Computed values

When a neutral Zn-site vacancy (VZn) in Li2MgZnN2 [R3m] (24-atom cell, from the pure elements) is calculated with HSE06 (remark: doubtful: it includes the strain energy of another functional's geometry), the formation energy is 4.00 eV.
We ran LDA on TaIr3Al2 [P4/mmm] and found that its density of states within about 0.4 eV of the Fermi level is 0.302 states/eV per atom.
When Zn at the Al position (ZnAl) (site 2 of 2) in In3GaAl2As6 [Pm] (1 in 4) is calculated with SOGGA11, the calculated widest gap near the Fermi level is 0.556 eV and the calculated gap between filled and empty levels is 0.000 eV.
When TaWB [P4/mbm] is calculated with PBEsol, the density of states within about 0.4 eV of the Fermi level is 0.415 states/eV per atom.